Simulation summary

[transition-state theory on r²SCAN+rVV10] amorphous phase of Al2SiO5, reaction Si-O + NH3 → Si-NH2 + H-O of one molecule with one Si-O bond, at one 1.61 Å bond picked as typical, with the attacked Si bonded to 4 O, and the leaving O to 1 Si and 1 Al at an angle of 150° to the bond (remark: not checked against measurements; a learned potential made the glass; other bonds change too; the search is unsure in glasses with a metal; the highest of 2 saddles; includes the molecule's move from another atom, where it may react more easily; the attacked bond doesn't fully break; a higher saddle may lie on the way; no tunnelling or back reaction): log₁₀ of the elementary-step rate constant in s⁻¹ once the molecule has reached the bond, at 400 °C = 5.7, log₁₀ of the elementary-step rate constant in s⁻¹ once the molecule has reached the bond, at 900 °C = 8.9
[ωB97M-V//ωB97X-D3(BJ)] the gas-phase dissociative ionization e⁻ + AlCl2(OEt) → AlCl(OEt) + Cl⁺ + 2 e⁻ (remark: not checked against measurements): thermochemical threshold at 0 K = 18.11 eV
[ωB97M-V/SMD//B3LYP-D4] Si-Si bond breaking by HF in the presence of H3O⁺ in water for silicon modeled as a Si(OH)3-SiH3 cluster, 3 further explicit waters, etchant at 1 mol/L, its parts already together, associative path (remark: this method missed its lab check; the change with temperature is unreliable): Gibbs free energy barrier at 80 °C (largest rise from the reactants or any preceding minimum) = 104.9 kJ/mol, base-10 logarithm of the per-bond Eyring rate in s⁻¹ at 80 °C and a pre-associated etchant concentration of 1 mol L⁻¹ = -2.6
[HSE06 + Boltzmann transport with a constant mean free path] CaCu5-type Cu5Y in P6/mmm, #191, r2SCAN structure (remark: the same calculation in r2SCAN missed its lab check; so anisotropic that a polycrystal's value can lie far from the mean): Hall carrier density at 295 K from the absolute value of the average Hall coefficient = 3.40 ×10²² cm⁻³, μ_H/λ at 295 K (mean free path λ in nm) = 1.89 cm²/Vs
[transition-state theory on rev-vdW-DF2//r²SCAN+rVV10] amorphous MoO3 with 4.1 OH per nm² (a model of molybdenum's native oxide), reaction butanal → C4H7O* + H* (by C-H scission), 1.46 nm² cell, gas at 10 Pa (remark: this method missed its lab check on sticking probabilities; from a constrained structure, not a true saddle; its electronic state is in doubt; one patch of a glass that a learned potential made; other bonds change too; the product can fall back, so it assumes a further step that takes 1 s; with estimated vibrations): base-10 logarithm of the per-site net rate in s⁻¹ at 150 °C, assuming no competing reactions = -17.8, base-10 logarithm of the per-site net rate in s⁻¹ at 250 °C, assuming no competing reactions = -14.7, base-10 logarithm of the per-site net rate in s⁻¹ at 350 °C, assuming no competing reactions = -12.9, base-10 logarithm of the per-site net rate in s⁻¹ at 450 °C, assuming no competing reactions = -12.9
[RPBE//rev-vdW-DF2] NH2-covered Mo/Si-terminated tetragonal MoSi2(110), 1.25 nm² cell (remark: not checked against measurements): average formation energy per adsorbate with respect to NH3 and H2 gases, 0.8 adsorbates/nm² = -0.36 eV, average formation energy per adsorbate with respect to NH3 and H2 gases, 3.2 adsorbates/nm² = -0.25 eV, average formation energy per adsorbate with respect to NH3 and H2 gases, 5.6 adsorbates/nm² = -0.13 eV, average formation energy per adsorbate with respect to NH3 and H2 gases, 7.2 adsorbates/nm² = -0.07 eV, average formation energy per adsorbate with respect to NH3 and H2 gases, 8.8 adsorbates/nm² = 0.01 eV
[r²SCAN-D4//ωB97X-D3(BJ)] gas-phase dissociative ionization e⁻ + MeCN → CN + CH3⁺ + 2 e⁻, parent molecule: acetonitrile: thermochemical threshold at 0 K = 15.24 eV
[HSE06 on r²SCAN geometries] SiC in F-43m, #216, extrinsic Frank partial, Burgers vector 1/3⟨111⟩, line along ⟨110⟩, fault plane (111), lowest core structure found, dipole array with cores 15 Å apart (remark: this method missed its lab check; the cell has little or no gap, so it may not be converged; an electronic state is unsure): highest occupied electronic state of the two cores, referenced to the bulk valence band edge (bulk E_g = 2.23 eV) = 2.19 eV, lowest empty electronic level of the two cores, referenced to the bulk E_v (E_g,bulk = 2.23 eV) = 2.35 eV
[r2SCAN meta-GGA] Sr-substituted wurtzite ZnO (25% cation-site substitution), stress-free, one quasi-random Zn36Sr12O48 cell, single domain (remark: not checked against measurements): C11 = 137 GPa, C12 = 87 GPa, C13 = 85 GPa, C33 = 144 GPa, C44 = 26 GPa
[transition-state theory on ωB97M(2)//PBE0-D3(BJ)] gas-phase reaction AsH2Et → AsH3 + C2H4 (remark: not checked against measurements): log10(k∞/s⁻¹) at 200 °C = -17.4, log10(k∞/s⁻¹) at 300 °C = -12.0, log10(k∞/s⁻¹) at 400 °C = -8.1
[rev-vdW-DF2] single Ta dopant replacing a host atom 2.2 Å under the W(110) surface (remark: this method missed its lab check on pure metals): E_sub (Ta replacing W, solid Ta and W as references) = -0.48 eV, solute segregation energy (zero at the corresponding site 4.4 Å deep, negative where this site is more stable) = 0.02 eV
[HSE06 (relaxed in HSE06)] Cl on O's site in amorphous InGaZnO4 of low density (5.24 g/cm³), at an O site originally bonded to Ga at 1.82 Å, In at 2.15 Å, In at 2.19 Å (remark: a learned potential made the glass; not checked against measurements; one site in one model; includes a lasting rearrangement of the glass): charge-state transition level (+/-) under the CBM = -0.42 eV
[r²SCAN+rVV10] hydroxylated monoclinic ZrO2 (-111) slab, 4.5 bridging OH per nm², 3.0 OH per nm² replaced by Br, 1.33 nm² cell: modification-induced vacuum level shift, measured against the potential deep inside the slab = 1.25 eV
[r²SCAN+rVV10] freestanding (010)-oriented monoclinic Hf0.5Zr0.5O2 (P21/c) thin film with a thickness of 6 cation layers, Hf and Zr in alternate planes, with 1 × (O replaced by 2 Cl) on each face per 27 Å² cell (remark: not checked against measurements): surface excess stress parallel to the cell edge of length 5.11 Å (positive values indicate tension) = -2.90 N/m, surface stress σ_s perpendicular to the 5.11 Å cell vector (negative if compressive) = -2.01 N/m, magnitude of the surface shear stress along the 5.11 Å cell edge = 0.30 N/m
[ωB97M-V//ωB97X-D3(BJ)] gas-phase dissociation TiCl(NMe2)2⁺ → Ti(NMe2)2⁺ + Cl (remark: not checked against measurements): energy of dissociation at 0 K = 4.18 eV
[ωB97M-V//ωB97X-D3(BJ)] capture of a free electron by vapor-phase SiF2(NH2) with dissociation to SiF2⁻ + NH2 (remark: not checked against measurements): thermochemical threshold at 0 K = 2.18 eV
[PBEsol + Landauer transport] C interstitial at the asymmetric Σ75 (3 -4 0)/(2 -11 10) grain boundary in bcc Mo (52.2°), site ranked 3 of 140 from the most stable by a learned potential, 0.67 solute atoms per nm² (remark: the same calculation in r2SCAN missed its lab check on pure metals' clean boundaries): solute contribution to the specific grain boundary resistance = 0.024 fΩ m², area-normalized resistance = 0.930 fΩ m², average electron reflection coefficient, incident from the (3 -4 0) grain = 53.4 %, average electron reflection coefficient, incident from the (2 -11 10) grain = 52.7 %, area-normalized Landauer conductance = 0.5707 ×10¹⁵ S/m²
[DFT (PBEsol)] diffusion of the Si vacancy along the coincidence interface of B20 CoSi(001) with Ti(0001), matched at 6:15 surface cells, rotated by 0°, Ti strained by 3.4% and -0.5% (remark: the same calculation in r2SCAN missed its lab check; an idealized interface; metastable, as the host can rebuild around the defect; not relaxed in its magnetic state; the interface was relaxed in a higher electronic state): barrier height for diffusive migration along [010] = 1.71 eV
[r²SCAN on r²SCAN+rVV10 geometries] amorphous SiO2 with a surface OH density of 4.1 nm⁻², C atom (in C8H20HfO4; bonded to 2 H, O and C; C-O 1.41 Å, C-C 1.52 Å; one of 3 alike) of reacted Hf(OEt)4 (split into C6H15HfO3 (on O) and C2H5O (on Si)), coverage 0.34 per nm² (remark: one small patch, and a learned potential made the glass; the surface is metastable, as it has a lower form; other products may be lower): ground-state q_Bader(C) = 0.62 e, Bader charge of C with the core hole (hole charge included) = -0.51 e, screening electrons gained by the adsorbate with the core hole (Bader count, which overstates charge transfer) = 0.06, CLS_max − CLS_min for C 1s over like atoms (initial state) = 0.35 eV
[HSE06-D3(BJ)//r²SCAN+rVV10] clean (001) surface of silicon with 2×1 periodicity, reaction Si3H8(g) → SiH(SiH3)2* + H* (dissociative adsorption) at the two atoms of one dimer (bare Ge and bare Ge), 2.36 nm² cell (remark: r2SCAN+rVV10 missed its lab check on barriers): energy barrier measured from the adsorbed state = 0.55 eV, apparent barrier referenced to separated reactants = -0.49 eV, E_a,rev = 1.99 eV, overall reaction barrier, maximum energy rise from any state to a subsequent state = 0.55 eV
[HSE06 hybrid DFT] wurtzite Al0.67Sc0.33N with 8.33% Ca and 8.33% Hf on the cation sublattice, stress-free, one quasi-random Al24Sc16Hf4Ca4N48 cell (remark: this method missed its lab check): calculated bandgap energy (counting any defect levels) = 3.31 eV
[CCSD(T)//ωB97X-D3(BJ)] dissociative electron attachment to gas-phase IrHF yielding H⁻ and IrF (remark: not checked against measurements; includes a large, rough spin-orbit shift; a ground state's spin is unsure): thermochemical threshold at 0 K = 2.22 eV
[r²SCAN + T-matrix and Boltzmann transport] monoclinic HfO2 in P21/c, #14, Ca dopant on a Hf site, charge -2, no free-carrier scattering, 1e20 defects/cm³, axes a < b < c (remark: this method missed its lab check on dopants that give free carriers; the defect's scattering is probably a little low; the host's anharmonic force constants fit less well than usual): lattice thermal conductivity κ_lat in the [100] direction at 300 K = 11.7 W/(m K), κ_ph (∥ b, T = 300 K) = 13.0 W/(m K), κ_lat normal to the ab plane at 300 K = 9.89 W/(m K)
[DD-r²SCAN] beta-Ga2O3 in C2/m, Cr on Ga's site, on the Ga site with 6 O neighbours at a mean 2.00 Å, net spin 2 μB at charge +1 and 3 μB at charge 0: charge-state transition level (+/0) referenced to the VBM = 1.46 eV, charge-state transition level (+/0) under the CBM = 4.08 eV